[r2SCAN] TiNi2Cu (space group Pmmn, #59): density = 8.05 g/cc, energy relative to competing phases = 23 meV atom⁻¹, energy of cohesion = 4.80 eV per atom, Fermi-level density of states = 0.51 per eV per atom
[r2SCAN+rVV10] dibarium silicide (Ba2Si) (space group Pnma, #62): density = 4.44 g/cc, energy relative to competing phases = -40 meV atom⁻¹, energy of cohesion = 3.56 eV per atom
[r2SCAN] MgCd3S4 (space group P-43m): density = 4.13 g/cc, energy relative to competing phases = 10 meV atom⁻¹, energy of cohesion = 3.10 eV per atom
[r2SCAN+rVV10] La2I3Cl3 (space group P-6): density = 5.00 g/cc, energy relative to competing phases = 22 meV atom⁻¹, energy of cohesion = 4.40 eV per atom
[r2SCAN] δ′-SrSiO3 (space group P21/c): density = 3.98 g/cc, energy relative to competing phases = 26 meV atom⁻¹, energy of cohesion = 6.24 eV per atom [experiment: SrSiO3 (monoclinic, C2/c): density 3.65 g/cm³]
[r2SCAN] CoNi8Sn2S2 (space group I-4m2): density = 8.14 g/cc, energy relative to competing phases = 39 meV atom⁻¹, energy of cohesion = 4.40 eV per atom, Fermi-level density of states = 0.49 per eV per atom
[r2SCAN] PaPt5 (space group P-3m1, #164), no spin: density = 19.55 g/cc, energy of cohesion = 6.50 eV per atom, Fermi-level density of states = 0.498 per eV per atom
[r2SCAN] Sc2ZrTe4 (space group C2/m, #12): density = 5.72 g/cc, energy relative to competing phases = 27 meV atom⁻¹, energy of cohesion = 4.56 eV per atom, Fermi-level density of states = 0.22 per eV per atom
[r2SCAN] Zr2Ge (space group I4/mcm, #140): density = 7.05 g/cc, energy relative to competing phases = -25 meV atom⁻¹, energy of cohesion = 5.89 eV per atom, Fermi-level density of states = 0.45 per eV per atom
[r2SCAN+rVV10] Ag8Cd4CoSn3Se12S4 (space group Cm, #8): density = 5.62 g/cc, energy relative to competing phases = 63 meV atom⁻¹, energy of cohesion = 3.18 eV per atom, Fermi-level density of states = 0.21 per eV per atom
[r2SCAN] cadmium polonide (CdPo) (space group F-43m, #216): density = 6.95 g/cc, energy relative to competing phases = -209 meV atom⁻¹, energy of cohesion = 1.99 eV per atom [experiment: density 7.2 g/cm³ (sphalerite)]
[r2SCAN+rVV10] Sc2RuCu (space group P4/mmm): density = 6.39 g/cc, energy relative to competing phases = -13 meV atom⁻¹, energy of cohesion = 5.29 eV per atom, Fermi-level density of states = 0.61 per eV per atom
[r2SCAN] VS4I (space group C2/c): density = 2.84 g/cc, energy relative to competing phases = 22 meV atom⁻¹, energy of cohesion = 3.49 eV per atom, Fermi-level density of states = 0.29 per eV per atom
[r2SCAN+rVV10] Y3BiO (space group Pm-3m, #221): density = 7.47 g/cc, energy relative to competing phases = 291 meV atom⁻¹, energy of cohesion = 5.18 eV per atom, Fermi-level density of states = 0.91 per eV per atom
[r2SCAN] TcFe4 (space group Fmmm, #69): density = 8.62 g/cc, energy relative to competing phases = 30 meV atom⁻¹, energy of cohesion = 4.95 eV per atom, Fermi-level density of states = 0.69 per eV per atom
[r2SCAN] cubic zirconium monoxide: density = 7.44 g/cc, energy of cohesion = 6.71 eV per atom, Fermi-level density of states = 0.447 per eV per atom
[r2SCAN+rVV10] EuTl3 (space group P6_3/mmc, #194): density = 11.44 g/cc, energy relative to competing phases = 9 meV atom⁻¹, energy of cohesion = 2.72 eV per atom, Fermi-level density of states = 0.66 per eV per atom
[r2SCAN] Sr4Ge3O10 (space group I4/mmm): density = 6.03 g/cc, energy relative to competing phases = 78 meV atom⁻¹, energy of cohesion = 5.31 eV per atom
[r2SCAN] VMo4Si3 (space group I4/mcm, #140): density = 7.76 g/cc, energy relative to competing phases = -25 meV atom⁻¹, energy of cohesion = 5.63 eV per atom, Fermi-level density of states = 0.54 per eV per atom
[r2SCAN] Ag16Cu8PtP7Se32 (space group P1): density = 5.86 g/cc, energy relative to competing phases = 40 meV atom⁻¹, energy of cohesion = 3.08 eV per atom, Fermi-level density of states = 0.00 per eV per atom
[r2SCAN+rVV10] NaGeSbO5 (space group C2/c, #15): density = 5.06 g/cc, energy relative to competing phases = -8 meV atom⁻¹, energy of cohesion = 4.65 eV per atom
[r2SCAN] In5As3S3 (space group Cm, #8): density = 4.81 g/cc, energy relative to competing phases = 29 meV atom⁻¹, energy of cohesion = 3.20 eV per atom
[r2SCAN] Al3BN4 (space group P1), no spin: density = 3.16 g/cc, energy of cohesion = 5.88 eV per atom
[r2SCAN+rVV10] Ca6HfO8 (space group Fm-3m, #225): density = 4.24 g/cc, energy relative to competing phases = 21 meV atom⁻¹, energy of cohesion = 6.25 eV per atom
[r2SCAN] BiAl7V24O72 (space group P-1, #2): density = 2.98 g/cc, energy relative to competing phases = 11 meV atom⁻¹, energy of cohesion = 5.91 eV per atom
[r2SCAN+rVV10] HoIn15Sb16 (space group Cm, #8): density = 5.67 g/cc, energy relative to competing phases = 59 meV atom⁻¹
[r2SCAN] LaAg2 (space group Imma, #74): density = 8.04 g/cc, energy relative to competing phases = -35 meV atom⁻¹, energy of cohesion = 3.52 eV per atom, Fermi-level density of states = 0.80 per eV per atom
[r2SCAN] Mn3Ga9Si (space group P6_3/mmc, #194), no spin: density = 7.40 g/cc, energy of cohesion = 3.02 eV per atom, Fermi-level density of states = 0.298 per eV per atom
[r2SCAN] kesterite Cu2BeSnSe4: density = 5.50 g/cc, energy relative to competing phases = 18 meV atom⁻¹, energy of cohesion = 3.60 eV per atom
[r2SCAN] BeCdSn2P4 (space group I-4, #82): density = 4.45 g/cc, energy relative to competing phases = 28 meV atom⁻¹, energy of cohesion = 3.32 eV per atom
[r2SCAN] KAg9Zn2 (space group I4_1/amd, #141): density = 8.26 g/cc, energy relative to competing phases = 31 meV atom⁻¹, energy of cohesion = 2.46 eV per atom, Fermi-level density of states = 0.32 per eV per atom
[r2SCAN] GdO(NO3) (space group Aem2): density = 5.07 g/cc, energy relative to competing phases = 2 meV atom⁻¹, energy of cohesion = 5.13 eV per atom